Crystal  Theory  Remark  Segregation energy referenced to the identical defect in bulk NiAl (negative values favor segregation) [eV]
diffusion of the Ni vacancy along the Σ9 (221)[1-10] symmetric tilt grain boundary in CsCl-type NiAl  GGA-PBEsol  not checked against measurements  -0.12